[r²SCAN] Ba4Ag2Zn (I4/mmm): interband ε2 at 3 eV = 7.0, interband ε2 at 5 eV = 3.1
[r²SCAN+U+rVV10] Li2Mn(SO4)2·2H2O (P21/c): mean Bader charge on lithium atoms = 0.91 e, mean Bader charge on manganese atoms = 1.62 e, mean Bader charge on hydrogen atoms = 0.65 e, mean Bader charge on sulfur atoms = 4.08 e, mean Bader charge on oxygen atoms = -1.42 e
[r²SCAN+rVV10] CeSe4Cl6 (P-1): VB1–VB2 splitting = 0.08 eV
[r²SCAN shifted to the HSE06 gap] SrSnO3 (P21/m): direct absorption onset at α = 1 μm⁻¹ = 4.05 eV, theoretical absorption onset relative to the band gap = 0.12 eV, direct absorption onset at α = 10 μm⁻¹ = 4.81 eV, α at 589 nm (direct transitions only) = 0.00 per μm, theoretical maximum power conversion efficiency of a 0.5 μm thick solar cell from direct absorption = 0.0 %
[r²SCAN+U] CaMg6NiO8 (P4/mmm): enthalpy of formation = -2.78 eV/atom
[r²SCAN] Cs2HBO2 (Cmc21): effective mass of electrons = 1.50 m₀
[r²SCAN] Ho2CdGe2 (P4/mbm): mean Bader basin volume V_Bader of Ho = 17.4 Å3, mean Bader basin volume V_Bader of Cd = 24.9 Å3, mean Bader basin volume V_Bader of Ge = 24.7 Å3
[r²SCAN+rVV10 shifted to the HSE06 gap] AgSnSbTe3 (P21/m): long-wavelength refractive index = 5.27, optical permittivity ε_opt = 27.7, index of refraction at 589 nm = 4.06, Δn(λ → ∞) = 1.259, optical anisotropy Δn (589 nm) = 1.385, direct absorption onset at α = 1 μm⁻¹ = 0.93 eV
[r²SCAN] YAuSb2 (P4/nmm), Sb-121 Mossbauer data: average Mössbauer isomer shift (IS) referenced to InSb = -0.55 mm/s
[r²SCAN+rVV10] MgIn4Bi2 (Cmmm): interband ε2 at 3 eV = 12, interband ε2 at 5 eV = 3.4
[r²SCAN+U] MgInNpCl6 (P-31c): Vzz(Mg) = -0.035 ×10²¹ V/m², Mg quadrupolar asymmetry parameter ηQ = 0.00, magnitude of CQ(Mg) = 0.166 MHz, frequency of the uppermost Mg NQR line = 0.050 MHz, Vzz(In) = -0.75 ×10²¹ V/m², In quadrupolar asymmetry parameter ηQ = 0.00
[r²SCAN] AuSn3As2 (Immm): real part of the relative permittivity at 633 nm = -29, imaginary part of the dielectric constant at a wavelength of 633 nm = 30
[r²SCAN] Fe7Ga3 (C2/m): shear modulus = 49.4 GPa, Young's modulus = 134 GPa, Poisson's ratio ν = 0.35, crystallographic density Dx = 8.06 g cm⁻³, inverse volume compressibility = 150 GPa, AU = 11
[r²SCAN] TiCu2P2 (P-3m1): plasma frequency ωp = 2.46 eV, Fermi velocity vF (rms) = 4.29 ×10⁵ m/s, λ × ρ0 = 37.4 ×10⁻¹⁶ Ω m², lowest Drude plasma frequency = 2.14 eV, highest plasma frequency ωp in any direction = 2.99 eV, resistivity × MFP along the best axis = 25.7 ×10⁻¹⁶ Ω m²
[r²SCAN] Sc6GeSi2Se3 (C2/m): interband ε2 at 0.5 eV = 15, interband ε2 at 0.75 eV = 16, interband ε2 at 1 eV = 15, interband ε2 at 1.25 eV = 18, interband ε2 at 1.5 eV = 18, interband ε2 at 2 eV = 13
[r²SCAN] Fe2Ni8Pd (C2/m): logarithmic derivative of the magnetic moment with respect to volume = 0.56, inverse volume compressibility = 204 GPa
[r²SCAN] Hf2Cu3Au (P4mm): shortest Hf–Cu distance = 2.65 Å, Cu–Cu nearest-neighbor distance = 2.66 Å, shortest Cu–Au distance = 2.73 Å
[r²SCAN] Pt9Zn2In (P4/mmm): mean Bader charge on platinum atoms = -0.31 e, mean Bader charge on zinc atoms = 0.81 e, mean Bader charge on indium atoms = 1.15 e
[r²SCAN] BaTa2V2O11 (R-3m): shear modulus = 44.0 GPa, Young's modulus = 114 GPa, Poisson's ratio ν = 0.30, crystallographic density Dx = 5.13 g cm⁻³, inverse volume compressibility = 91.4 GPa, AU = 0.52
[r²SCAN] BaAu2As2 (P21/m): bare Drude plasma energy = 3.69 eV, lowest principal unscreened plasma frequency = 2.24 eV, lowest-energy plasmon = 11.95 eV, solar absorptivity of the opaque material = 49 %, daylight transmittance of a 10 nm film = 37 %, hyperbolic window width = 0.00 eV
[r²SCAN] AcPSe (I4mm): r2SCAN band gap without spin-orbit coupling = 0.18 eV
[HSE] RaSrPdF6 (Aea2): theoretical direct band gap = 4.06 eV, theoretical band-gap energy (incl. SOC) = 3.99 eV, theoretical Eg^dir (with SOC) = 4.01 eV
[r²SCAN] CuVF6 (I4/mmm): magnetic moment = 0.00 μ_B/atom
[r²SCAN+U] Fe3B7O13Cl (R3c): C11 = 284 GPa, C12 = 94.7 GPa, C13 = 85.2 GPa, C33 = 228 GPa, C44 = 85.9 GPa, C14 = -11.6 GPa
[r²SCAN+rVV10] C16H10Cu3N7S3 (P1): C24 = -6.2 GPa, C25 = 0.2 GPa, C26 = -1.9 GPa, C34 = -5.5 GPa, C35 = -3.0 GPa, C36 = -1.7 GPa
[r²SCAN] La2MnPt3Si4 (P-4m2): magnitude of the spin contribution to the manganese magnetic moment in the presence of SOC = 3.64 Bohr magnetons
[HSE] AcPa2O6 (P-3m1): largest absolute integrated magnetization in any Pa atomic sphere = 0.39 Bohr magnetons
[r²SCAN] Ti2Ni2Cu2InGa (P-4m2): shear modulus = 58.1 GPa, Young's modulus = 155 GPa, Poisson's ratio ν = 0.34, crystallographic density Dx = 8.02 g cm⁻³, inverse volume compressibility = 158 GPa, AU = 2.3
[r²SCAN+U] Ag2MnF8 (C2/m): pressure coefficient of the band gap dE_g/dP = -28.4 meV/GPa, theoretical volumetric deformation potential of the energy gap = 1.21 eV, theoretical dE_g^dir/d ln V = 1.18 eV, logarithmic derivative of the magnetic moment with respect to volume = 0.16, inverse volume compressibility = 42.6 GPa
[r²SCAN] LaRuIrB2 (I-4m2): magnitude of CQ(Ru) = 165 MHz, frequency of the uppermost Ru NQR line = 49.4 MHz, Vzz(B) = 1.27 ×10²¹ V/m², B quadrupolar asymmetry parameter ηQ = 0.04, magnitude of CQ(B) = 1.25 MHz, frequency of the uppermost B NQR line = 0.625 MHz
[HSE] C4H2KN3O (P21/c): theoretical electronic band gap = 5.08 eV
[r²SCAN] Sc3Mg3PtSi2 (P-62m): N(EF) = 0.26 per eV per atom